DFT results

## NbSnS4 [C2/m]
rVV10 results
electronic density of states near the Fermi level (within about 0.4 eV): 0.358 states/eV per atom

## NbV3Au3 [P6mm]
LDA results
remark: not the ground state; doubtful
electronic density of states near the Fermi level (within about 0.4 eV): 1.298 states/eV per atom

## BaPtSnGe$_{2}$ [No. 42]
WC results
remark: doubtful: the average over energy may be far from the value at the Fermi level itself, and can even change the other way
electronic density of states near the Fermi level (within about 0.4 eV): 0.354 states/eV per atom

## Ta$_{2}$MoAlN$_{2}$ [No. 129]
PBEsol results
electronic density of states near the Fermi level (within about 0.4 eV): 0.313 states/eV per atom
isotropic shear modulus μ (Hill approximation): 150.8 GPa
E$_{VRH}$: 376.7 GPa
elastic stiffness coefficient c$_{11}$: 488.6 GPa
elastic stiffness coefficient c$_{12}$: 219.6 GPa
elastic stiffness coefficient c$_{13}$: 153.0 GPa

## Ta2CrRh9 [P-3m1]
optB88-vdW results
electronic density of states near the Fermi level (within about 0.4 eV): 0.865 states/eV per atom
spin polarization near the Fermi level: 24.78 %
maximum local spin moment: 2.074 Bohr magnetons

## Fe$_{2}$CoSi [No. 12]
LDA results
electronic density of states near the Fermi level (within about 0.4 eV): 1.157 states/eV per atom
spin polarization near the Fermi level: -41.17 %
maximum local spin moment: 2.040 Bohr magnetons

## Cu2GeSe3 [P31m]
r2SCAN results
electronic density of states near the Fermi level (within about 0.4 eV): 0.439 states/eV per atom

## C15 NbCr$_{2}$ [No. 227]
PBEsol results
electronic density of states near the Fermi level (within about 0.4 eV): 1.132 states/eV per atom